First-principles data

At the r2SCAN level, NiZrMg (Cmcm, no. 63) shows a Zr 4d partial density of states at the Fermi level per eV per Zr atom of 0.73 and a Ni 3d partial density of states at the Fermi level per eV per Ni atom of 0.24.
At the r2SCAN level, Pd3Ca2GeSi4 (P-4m2, no. 115) shows a Ca 3d partial density of states at the Fermi level per eV per Ca atom of 0.25, a Pd 4d partial density of states at the Fermi level per eV per Pd atom of 0.17, a Ge 4s partial density of states at the Fermi level per eV per Ge atom of 0.083, a Ge 4p partial density of states at the Fermi level per eV per Ge atom of 0.13 and a Si 3p partial density of states at the Fermi level per eV per Si atom of 0.33.